Computed values

compound; system; method; remark; result
the reaction (MeCp)* → cyclo[C(CH2)CHCHCHCH]* + H* on Rh(111); -; harmonic transition-state theory on RPBE//rev-vdW-DF2; -; "log10 of the forward rate constant in s⁻¹ (200 °C) 8.4; log10 of the forward rate constant in s⁻¹ (300 °C) 9.3; log10 of the forward rate constant in s⁻¹ (400 °C) 9.8; log10 of the backward rate constant in s⁻¹ (300 °C, per site at unit coverages) 6.9"
surface reaction MoO2I2* + Al* ⟶ MoO2I* + AlI* on the Mo(321) slab; -; harmonic transition-state theory on RPBE//rev-vdW-DF2; -; "log10 of the forward rate constant in s⁻¹ (200 °C, per site at unit coverages) 9.4; log10 of the forward rate constant in s⁻¹ (300 °C, per site at unit coverages) 9.9; log10 of the forward rate constant in s⁻¹ (400 °C, per site at unit coverages) 10.2; log10 of the backward rate constant in s⁻¹ (300 °C, per site at unit coverages) 10.4"
C2H5* dissociation to C2H4* + H* at the (10-11) surface of ruthenium; -; harmonic transition-state theory on RPBE//rev-vdW-DF2; -; "log10 of the forward rate constant in s⁻¹ (200 °C) 10.1; log10 of the forward rate constant in s⁻¹ (300 °C) 10.6; log10 of the forward rate constant in s⁻¹ (400 °C) 10.9; log10 of the backward rate constant in s⁻¹ (300 °C, per site at unit coverages) 7.4"
O2* → 2 O* on Ir(211); -; harmonic transition-state theory on RPBE//rev-vdW-DF2; it probably has a faster way to split; "log10 of the forward rate constant in s⁻¹ (200 °C) 13.0; log10 of the forward rate constant in s⁻¹ (300 °C) 13.1; log10 of the forward rate constant in s⁻¹ (400 °C) 13.1; log10 of the backward rate constant in s⁻¹ (300 °C, per site at unit coverages) -9.5; log10 of the reaction probability per collision from the gas (300 °C) 0.0"
the reaction PH3* → PH2* + H* on Al/Ir-terminated IrAl(110); -; harmonic transition-state theory on r2SCAN+rVV10//rev-vdW-DF2; the same calculation in rev-vdW-DF2 missed its lab check on barriers; "log10 of the forward rate constant in s⁻¹ (200 °C) 9.2; log10 of the forward rate constant in s⁻¹ (300 °C) 9.7; log10 of the forward rate constant in s⁻¹ (400 °C) 10.0; log10 of the backward rate constant in s⁻¹ (300 °C, per site at unit coverages) 1.4; log10 of the reaction probability per collision from the gas (300 °C) 0.0"
reaction Rh(CH3CH(CH2)CH3)F* → RhF* + CH3CH(CH2)CH3* on Al/Rh-terminated RhAl(110); -; harmonic transition-state theory on RPBE//rev-vdW-DF2; further bonds break past the saddle; "log10 of the forward rate constant in s⁻¹ (200 °C) 5.3; log10 of the forward rate constant in s⁻¹ (300 °C) 6.7; log10 of the forward rate constant in s⁻¹ (400 °C) 7.6; log10 of the backward rate constant in s⁻¹ (300 °C, per site at unit coverages) 10.2"
the reaction CH2CC* → CH2* + C2* on Si-terminated hexagonal MoSi2(10-11); -; harmonic transition-state theory on rev-vdW-DF2; "this method missed its lab check on barriers; the surface itself rearranges; the barrier may be too low, as DFT didn't follow the whole path"; "log10 of the forward rate constant in s⁻¹ (200 °C) 3.3; log10 of the forward rate constant in s⁻¹ (300 °C) 4.9; log10 of the forward rate constant in s⁻¹ (400 °C) 6.1; log10 of the backward rate constant in s⁻¹ (300 °C, per site at unit coverages) 6.1"
H atom transfer from adsorbed CH3CH2CH2N(CH3)CH3 to the Al-terminated θ-CuAl2(001) surface, leaving CH3CHCH2N(CH3)CH3*; -; harmonic transition-state theory on RPBE//rev-vdW-DF2; -; "log10 of the forward rate constant in s⁻¹ (200 °C) -1.9; log10 of the forward rate constant in s⁻¹ (300 °C) 0.5; log10 of the forward rate constant in s⁻¹ (400 °C) 2.3; log10 of the backward rate constant in s⁻¹ (300 °C, per site at unit coverages) 1.1; log10 of the reaction probability per collision from the gas (300 °C) -17.4"
reaction Ti(N(CH3)2)* + H* → Ti* + HN(CH3)2* on Si-terminated C49-TiSi2(021) (axes a < c < b); -; harmonic transition-state theory on optB88-vdW//rev-vdW-DF2; the same calculation in rev-vdW-DF2 missed its lab check on barriers; "log10 of the forward rate constant in s⁻¹ (200 °C, per site at unit coverages) -9.7; log10 of the forward rate constant in s⁻¹ (300 °C, per site at unit coverages) -6.0; log10 of the forward rate constant in s⁻¹ (400 °C, per site at unit coverages) -3.3; log10 of the backward rate constant in s⁻¹ (300 °C, per site at unit coverages) 3.6"
reaction iPr-amd* → CH3CH(CH3)NC(CH2)NCH(CH3)CH3* + H* on Si-terminated NiSi2(111); iPr-amd: N,N'-diisopropylacetamidinate; harmonic transition-state theory on rev-vdW-DF2; this method missed its lab check on barriers; "log10 of the forward rate constant in s⁻¹ (200 °C) 5.4; log10 of the forward rate constant in s⁻¹ (300 °C) 6.7; log10 of the forward rate constant in s⁻¹ (400 °C) 7.6; log10 of the backward rate constant in s⁻¹ (300 °C, per site at unit coverages) 6.1"
Ti(NH3)I* → Ti(NH2)I* + H* on N/Ti-terminated TiN(100); -; harmonic transition-state theory on r2SCAN+rVV10//rev-vdW-DF2; the same calculation in rev-vdW-DF2 missed its lab check on barriers; "log10 of the forward rate constant in s⁻¹ (200 °C) 7.5; log10 of the forward rate constant in s⁻¹ (300 °C) 8.2; log10 of the forward rate constant in s⁻¹ (400 °C) 8.8; log10 of the backward rate constant in s⁻¹ (300 °C, per site at unit coverages) -0.3"
reaction SiClF3(a) → SiF3(a) + Cl(a) on IrSi(011), Si termination, b < a < c axis convention; -; harmonic transition-state theory on rev-vdW-DF2; this method missed its lab check on barriers; "log10 of the forward rate constant in s⁻¹ (200 °C) 6.0; log10 of the forward rate constant in s⁻¹ (300 °C) 7.0; log10 of the forward rate constant in s⁻¹ (400 °C) 7.8; log10 of the backward rate constant in s⁻¹ (300 °C, per site at unit coverages) -5.7; log10 of the reaction probability per collision from the gas (300 °C) -6.3"
splitting of cyclo[CH2CH2CH2CHCHCH] into cyclohexa-1,3-diene and atomic hydrogen on nickel (111) (all species adsorbed); chd: 1,3-cyclohexadiene; harmonic transition-state theory on optB88-vdW//rev-vdW-DF2; the same calculation in rev-vdW-DF2 missed its lab check on barriers; "log10 of the forward rate constant in s⁻¹ (200 °C) 7.4; log10 of the forward rate constant in s⁻¹ (300 °C) 8.4; log10 of the forward rate constant in s⁻¹ (400 °C) 9.1; log10 of the backward rate constant in s⁻¹ (300 °C, per site at unit coverages) 7.0"
reaction Ta(cyclo[CCHCHCHCH])(Cp)* → Ta(Cp)* + cyclo[CCHCHCHCH]* on Si-terminated TaSi2(10-12); -; harmonic transition-state theory on r2SCAN+rVV10//rev-vdW-DF2; the same calculation in rev-vdW-DF2 missed its lab check on barriers; "log10 of the forward rate constant in s⁻¹ (200 °C) 2.4; log10 of the forward rate constant in s⁻¹ (300 °C) 4.3; log10 of the forward rate constant in s⁻¹ (400 °C) 5.7; log10 of the backward rate constant in s⁻¹ (300 °C, per site at unit coverages) 0.1"
reaction SiBr* → Br* + Si* on Si-terminated HfSi(210) (axes b < c < a); -; harmonic transition-state theory on RPBE//rev-vdW-DF2; -; "log10 of the forward rate constant in s⁻¹ (200 °C) 11.2; log10 of the forward rate constant in s⁻¹ (300 °C) 11.4; log10 of the forward rate constant in s⁻¹ (400 °C) 11.6; log10 of the backward rate constant in s⁻¹ (300 °C, per site at unit coverages) 6.8"
dissociation step *Al(CH3)3 → *Al(CH3)2 + *CH3 on the (110) facet of NiAl terminated by both Al and Ni; -; harmonic transition-state theory on r2SCAN+rVV10//rev-vdW-DF2; the same calculation in rev-vdW-DF2 missed its lab check on barriers; "log10 of the forward rate constant in s⁻¹ (200 °C) 12.6; log10 of the forward rate constant in s⁻¹ (300 °C) 12.6; log10 of the forward rate constant in s⁻¹ (400 °C) 12.7; log10 of the backward rate constant in s⁻¹ (300 °C, per site at unit coverages) 9.6; log10 of the reaction probability per collision from the gas (300 °C) 0.0"
Al(C2H5)2F* → Al(C2H5)2* + F* on the Al-terminated RuAl(100) surface; -; harmonic transition-state theory on RPBE//rev-vdW-DF2; -; "log10 of the forward rate constant in s⁻¹ (200 °C) 4.2; log10 of the forward rate constant in s⁻¹ (300 °C) 5.8; log10 of the forward rate constant in s⁻¹ (400 °C) 7.0; log10 of the backward rate constant in s⁻¹ (300 °C, per site at unit coverages) 10.1; log10 of the reaction probability per collision from the gas (300 °C) -4.7"
reaction HCl* → Cl* + H* on Si-terminated CoSi2(111) precovered with 16.1 Si per nm²; 1.12 nm² cell; harmonic transition-state theory on optB88-vdW//rev-vdW-DF2; the same calculation in rev-vdW-DF2 missed its lab check on clean surfaces' barriers; "log10 of the forward rate constant in s⁻¹ (200 °C) 9.7; log10 of the forward rate constant in s⁻¹ (300 °C) 10.1; log10 of the forward rate constant in s⁻¹ (400 °C) 10.4; log10 of the backward rate constant in s⁻¹ (300 °C, per site at unit coverages) -1.9; log10 of the reaction probability per collision from the gas (300 °C) -2.2"
WH2* dissociation to WH* + H* at the (110) surface of tungsten; -; harmonic transition-state theory on optB88-vdW//rev-vdW-DF2; the same calculation in rev-vdW-DF2 missed its lab check on barriers; "log10 of the forward rate constant in s⁻¹ (200 °C) 7.3; log10 of the forward rate constant in s⁻¹ (300 °C) 8.4; log10 of the forward rate constant in s⁻¹ (400 °C) 9.1; log10 of the backward rate constant in s⁻¹ (300 °C, per site at unit coverages) 10.4"
CH2NH* → CH2* + NH* on Al-terminated Al3Ti(110); -; harmonic transition-state theory on optB88-vdW//rev-vdW-DF2; the same calculation in rev-vdW-DF2 missed its lab check on barriers; "log10 of the forward rate constant in s⁻¹ (200 °C) 3.6; log10 of the forward rate constant in s⁻¹ (300 °C) 5.3; log10 of the forward rate constant in s⁻¹ (400 °C) 6.6; log10 of the backward rate constant in s⁻¹ (300 °C, per site at unit coverages) -6.1; log10 of the reaction probability per collision from the gas (300 °C) 0.0"
the reaction SiOH* → OH* + Si* on Si-terminated Mo5Si3(110); -; harmonic transition-state theory on rev-vdW-DF2; this method missed its lab check on barriers; "log10 of the forward rate constant in s⁻¹ (200 °C) 1.5; log10 of the forward rate constant in s⁻¹ (300 °C) 3.5; log10 of the forward rate constant in s⁻¹ (400 °C) 4.8; log10 of the backward rate constant in s⁻¹ (300 °C, per site at unit coverages) 7.4"
N(CH3)2* → CH3NCH2* + H* on Al/Co-terminated CoAl(110); -; harmonic transition-state theory on optB88-vdW//rev-vdW-DF2; the same calculation in rev-vdW-DF2 missed its lab check on barriers; "log10 of the forward rate constant in s⁻¹ (200 °C) 10.1; log10 of the forward rate constant in s⁻¹ (300 °C) 10.7; log10 of the forward rate constant in s⁻¹ (400 °C) 11.1; log10 of the backward rate constant in s⁻¹ (300 °C, per site at unit coverages) 3.5"
reaction Ni(dmap)2* → Ni(CH3N(CH3)CHCH(CH3)O)(dmap)* + H* on Ni/Si-terminated NiSi(111); dmap: 1-dimethylamino-2-propoxide; harmonic transition-state theory on optB88-vdW//rev-vdW-DF2; "the same calculation in rev-vdW-DF2 missed its lab check on barriers; the surface itself rearranges; DFT didn't follow the whole path"; "log10 of the forward rate constant in s⁻¹ (200 °C) -6.5; log10 of the forward rate constant in s⁻¹ (300 °C) -3.1; log10 of the forward rate constant in s⁻¹ (400 °C) -0.7; log10 of the backward rate constant in s⁻¹ (300 °C, per site at unit coverages) -19.9; log10 of the reaction probability per collision from the gas (300 °C) 0.0"
the reaction cyclo[CH(SiH2)CHCHCHCH]* → (Cp)* + SiH2* on Si-terminated NbSi2(10-12); -; harmonic transition-state theory on rev-vdW-DF2; this method missed its lab check on barriers; "log10 of the forward rate constant in s⁻¹ (200 °C) 4.7; log10 of the forward rate constant in s⁻¹ (300 °C) 6.3; log10 of the forward rate constant in s⁻¹ (400 °C) 7.5; log10 of the backward rate constant in s⁻¹ (300 °C, per site at unit coverages) 6.9"